Computed values

[r²SCAN+rVV10] one Cl atom on a free-standing trigonal-prismatic (1H) MoS2 monolayer with one missing S in each face at the closest possible spacing, transition-state structure for through-plane transport (remark: bonds of the sheet break open): harmonic wavenumber of the guest with the sheet held still (highest mode) = 484 cm-1, harmonic wavenumber of the guest with the sheet held still (2nd highest mode) = 403 cm-1
[r²SCAN+rVV10] isolated O atom on unsupported graphene containing an SW(55-77) defect, transition-state structure for through-plane transport (remark: bonds of the sheet break open): harmonic wavenumber of the guest with the sheet held still (highest mode) = 1276 cm-1, harmonic wavenumber of the guest with the sheet held still (2nd highest mode) = 702 cm-1, harmonic wavenumber of the guest with the sheet held still (3rd highest mode, negative if imaginary) = -183 cm-1
[r²SCAN+rVV10] one Br atom on free-standing graphene with a divacancy whose 4 rim atoms each carry one H, where it lands (remark: within the noise): harmonic wavenumber of the guest with the sheet held still (2nd highest mode) = 68 cm-1, harmonic wavenumber of the guest with the sheet held still (3rd highest mode) = 65 cm-1